Computed values

ScNb4C4 [I4/m]
functional: r²SCAN
Nb quadrupolar coupling constant CQ (absolute value): 45.4 MHz
maximum niobium nuclear quadrupole resonance (NQR) frequency: 7.57 MHz
Vzz(C): -0.82 ×10²¹ V/m²
asymmetry parameter η of the C EFG tensor: 0.15

Ag4CdSi2S7 [Cc]
functional: r2SCAN shifted to the HSE06 gap
calculated blueshift of the absorption onset from the bandgap: 0.39 eV
E_onset (direct absorption, α = 10/μm): 3.66 eV
α_direct at λ = 589 nm: 0.00 per μm
theoretical maximum power conversion efficiency of a 0.5 μm thick solar cell from direct absorption: 6.5 %

Ca2RuPt3Ge4 [P-4m2]
functional: r²SCAN
bare intraband plasma frequency ħω_p: 4.05 eV
lowest principal unscreened plasma frequency: 2.77 eV
energy of the lowest plasmon mode: 14.77 eV
quasi-static Q_LSPR (−ε1/ε2) at 633 nm: 0.23
solar absorptance of an opaque sample: 41 %
VLT (10 nm film): 27 %

Na3MnCr2S6 [C2/m]
functional: r²SCAN
onset of opposite-spin states below the top of the valence band: 0.78 eV
E_CBM(opposite spin) − E_CBM: 1.09 eV